First-principles data

crystal  symmetry  theory  remark  result
SmAlGe  No. 109  r2SCAN meta-GGA  -  V/N 21.6 Å³/atom
Cu(O$_{2}$)F$_{3}$  No. 10  r²SCAN+rVV10  -  mean Cu Bader volume 7.2 Å^3; mean O Bader volume 12.9 Å^3; mean F Bader volume 13.0 Å^3
Lu3Rh9Sn3Si2  P-62m  r2SCAN meta-GGA  -  electric field gradient (EFG) V$_{zz}$ at silicon nuclei -2.28 ×10²¹ V/m²; Si quadrupolar asymmetry parameter η$_{Q}$ 0.00
Sc$_{4}$HfZn$_{5}$  No. 123  r2SCAN meta-GGA  -  shear modulus 50.3 GPa; Young's modulus E 127 GPa; Poisson's coefficient ν 0.26; ρ$_{calc}$ 6.22 g/cm^3; K 89.5 GPa; A^U 1.6
Zr2Pt9In  P4/mmm  r2SCAN meta-GGA  -  plasma energy ħω_p 2.78 eV; square root of the mean-square Fermi velocity 3.75 ×10⁵ m/s; product of electrical resistivity ρ and carrier mean free path λ 26.6 ×10⁻¹⁶ Ω m²; min. plasma freq. 2.48 eV; maximum plasma frequency 2.92 eV; ρ$_{0λ}$ along the best axis 24.6 ×10⁻¹⁶ Ω m²
YTi(PO$_{4}$)$_{2}$  No. 5  r²SCAN+U  -  compression modulus 76 GPa
V2CuSb3  P-4m2  r2SCAN meta-GGA  metallic, and in good metals electrons carry most of the heat  K/G 1.54; speed of sound (longitudinal) 5.06 km/s; transverse sound velocity 2.98 km/s; mean sound speed 3.30 km/s; Debye temperature 372 K; minimum phonon thermal conductivity 0.88 W/(m K)
AgNiCl$_{2}$F$_{3}$  No. 15  r²SCAN+U  -  effective hole mass m$_{h}$ parallel to [101] 1.2 m_0; effective mass of holes at an angle of 5° to [10$\bar{1}$] 3.0 m_0; hole effective mass along [010] 5.9 m_0